rev-vdW-DF2 run on Nb2W2Se5Te3 (P3m1, No. 156), point defect Te_Nb^0 (next to 3 Se and 3 Te), 36-atom supercell finished: average nearest-neighbor outward relaxation at the defect site = 0.281 Å, largest host-atom relaxation distance = 0.364 Å
DFT (PBE) run on Mg4MnO5 (R-3m, No. 166), point defect Va_O^0 (site 3 of 3), 40-atom supercell finished: average nearest-neighbor outward relaxation at the defect site = 0.017 Å, largest host-atom relaxation distance = 0.018 Å
DFT (PBEsol) run on L12 Ni3Fe (Pm-3m, No. 221), point defect Va_Ni^0, 32-atom supercell finished: average nearest-neighbor outward relaxation at the defect site = -0.029 Å, largest host-atom relaxation distance = 0.064 Å
DFT (PBE) run on Mg2SnSiN4 (I-4, No. 82), point defect Mg_Si^0, 40-atom supercell finished: average nearest-neighbor outward relaxation at the defect site = 0.272 Å, largest host-atom relaxation distance = 0.273 Å
DFT (PBE) run on TiTaNb3Ru5 (Pm, No. 6), point defect Va_Ru^0 (site 4 of 5), 30-atom supercell finished: average nearest-neighbor outward relaxation at the defect site = -0.013 Å, largest host-atom relaxation distance = 0.366 Å
DFT (PBE) run on ordered GaAs0.5P0.5 (P-4m2, No. 115), point defect Va_Ga^0 (next to 4 P), 32-atom supercell finished: average nearest-neighbor outward relaxation at the defect site = -0.081 Å, largest host-atom relaxation distance = 0.099 Å
DFT (PBE) run on LaYAl2O6 (R32), neutral Y-on-Al antisite, 40-atom cell finished: average nearest-neighbor outward relaxation at the defect site = 0.202 Å, largest host-atom relaxation distance = 0.316 Å
DFT (PBEsol) run on HfZrC2 (P4/mmm), neutral Zr vacancy, 32-atom cell finished: average nearest-neighbor outward relaxation at the defect site = 0.085 Å, largest host-atom relaxation distance = 0.087 Å
DFT (PBEsol) run on ordered Ga0.25Al0.75N (P-43m, No. 215), point defect Ga_Al^0, 32-atom supercell finished: average nearest-neighbor outward relaxation at the defect site = 0.047 Å, largest host-atom relaxation distance = 0.048 Å
DFT (PBEsol) run on ScCdInO4 (R3m, No. 160), point defect Va_Cd^0, 28-atom supercell finished: average nearest-neighbor outward relaxation at the defect site = 0.126 Å, largest host-atom relaxation distance = 0.141 Å
DFT (PBEsol) run on L11 NiCu, point defect Ni_Cu^0, 32-atom supercell finished: average nearest-neighbor outward relaxation at the defect site = -0.010 Å, largest host-atom relaxation distance = 0.017 Å
DFT (PBE) run on NaBa6Sc (P-6m2), neutral Na-on-Ba antisite (site 1 of 2), 24-atom cell finished: average nearest-neighbor outward relaxation at the defect site = -0.044 Å, largest host-atom relaxation distance = 0.243 Å
DFT (PBEsol) run on GeSi2N4 (Cc, No. 9), point defect Va_Si^0 (site 2 of 2), 28-atom supercell finished: average nearest-neighbor outward relaxation at the defect site = 0.168 Å, largest host-atom relaxation distance = 0.265 Å
DFT (PBEsol) run on ordered Cu3Sn0.5Ge0.5 (Pmm2, No. 25), point defect Va_Sn^0, 32-atom supercell finished: average nearest-neighbor outward relaxation at the defect site = -0.096 Å, largest host-atom relaxation distance = 0.161 Å
DFT (PBEsol) run on WMoSi2C4 (P3m1, No. 156), point defect Va_Si^0 (site 2 of 2), 32-atom supercell finished: average nearest-neighbor outward relaxation at the defect site = 0.230 Å, largest host-atom relaxation distance = 0.265 Å
DFT (PBE) run on zinc blende ZnO, point defect Va_Zn^0, 32-atom supercell finished: average nearest-neighbor outward relaxation at the defect site = 0.202 Å, largest host-atom relaxation distance = 0.202 Å
DFT (PBEsol) run on Ag9In2Sn (P2/m, No. 10), point defect Va_In^0, 24-atom supercell finished: average nearest-neighbor outward relaxation at the defect site = -0.049 Å, largest host-atom relaxation distance = 0.080 Å
DFT (PBE) run on Ga2CS (P3m1, No. 156), point defect Va_Ga^0 (3-fold site), biaxially strained by +2% in the (0001) plane (ordered-cell indices), supercell of 36 atoms finished: average nearest-neighbor outward relaxation at the defect site = 0.380 Å, largest host-atom relaxation distance = 0.380 Å
PBE+D3(BJ) run on WMo3Se8 (P-6m2), neutral Mo vacancy (site 1 of 2), 36-atom cell finished: average nearest-neighbor outward relaxation at the defect site = -0.028 Å, largest host-atom relaxation distance = 0.028 Å
DFT (PBE) run on InGaAl4N6 (Cm), neutral N vacancy (site 3 of 6), 36-atom cell finished: average nearest-neighbor outward relaxation at the defect site = -0.016 Å, largest host-atom relaxation distance = 0.073 Å
DFT (r2SCAN) run on AgCd2AlTe4 (Pmm2, No. 25), point defect Te_Cd^0, 32-atom supercell finished: average nearest-neighbor outward relaxation at the defect site = 0.208 Å, largest host-atom relaxation distance = 0.476 Å
DFT (PBE) run on Sb2SeTe2 (P1, No. 1), point defect Va_Se^0 (3-fold site), 30-atom supercell finished: average nearest-neighbor outward relaxation at the defect site = -0.066 Å, largest host-atom relaxation distance = 0.324 Å
r2SCAN+D3(BJ) run on ordered MoS0.5Se1.5 (P-6m2, No. 187), point defect Va_Se^0 (site 2 of 3), 36-atom supercell finished: average nearest-neighbor outward relaxation at the defect site = -0.032 Å, largest host-atom relaxation distance = 0.050 Å
DFT (PBEsol) run on ScBi2AlO6 (R3), neutral Al-on-Bi antisite (site 2 of 2), 30-atom cell finished: average nearest-neighbor outward relaxation at the defect site = -0.291 Å, largest host-atom relaxation distance = 0.481 Å